[GGA-PBEsol] rhombohedral CaNi₄O₈ in #166, under biaxial strain of +0.5% in the (0001) plane: minimum optical phonon frequency ω_min at the Γ point (imaginary modes negative) = 138.4 cm-1